DFT results

- activated complex of the gas-phase reaction in which SiHCl<sub>3</sub> silylates IrCl(CO)<sub>3</sub> to yield Ir(SiCl<sub>3</sub>)(CO)<sub>3</sub> and HCl, step 2 of 2 on the singlet surface: ωB97X-D3(BJ) Ir-Cl distance (bond that the reaction breaks) 2.58 Å, Ir-Cl Mayer bond order (bond that the reaction breaks) 0.36, H-Si distance (bond that the reaction breaks) 3.75 Å, H-Si Mayer bond order (bond that the reaction breaks) 0.00, Ir-Si distance (bond that the reaction forms) 2.31 Å, Ir-Si Mayer bond order (bond that the reaction forms) 0.90